DFT results

TaPt2 (space group Immm), +3.6% shear deformation between [100] and [010]; r²SCAN; mean NN distance: 2.755 angstrom; shortest Pt–neighbor distance in the first coordination shell: 2.755 angstrom; first-shell Pt bond distance (max.): 2.873 angstrom
ScCd3AlO6 (space group R3m); HSE; conduction-band effective mass: 0.36 m₀
VMoAs2 (space group P-3m1); LAK; computed electronic band gap: 0.00 eV
CsPdBr3 (space group C2/m); PET-OMat-S (machine-learned potential) (remark: without LO-TO splitting); highest-frequency Γ mode without LO–TO splitting: 249 1/cm
CdO (space group R3m), ε_[0001] = +2%, uniaxial; GGA-PBEsol; E_strain: 1.194 meV/atom; σ (uniaxial, tension positive): 1.265 GPa
NaSrP (space group P4/nmm); GGA-PBEsol; elastic constant C13: 15.67 GPa; elastic constant C33: 44.62 GPa; elastic constant C44: 4.52 GPa; Poisson's ratio (Hill): 0.314; longitudinal wave velocity of the polycrystalline aggregate: 4.097 km/s; shear sound speed (polycrystalline): 2.135 km/s
α-Ga2O3, (10-10)-plane biaxial strain: +3%; GFN1-xTB (tight binding); E_strain: 6.526 meV/atom; ⟨σ∥⟩ (tension positive): 2.445 GPa
Sc2CuAgSn2S6 (space group Cm), ε_[100] = +1%, uniaxial; GGA-PBEsol (remark: doubtful); relative permittivity εr (electronic contribution, averaged over directions): 12.20; polarization-averaged long-wavelength refractive index: 3.492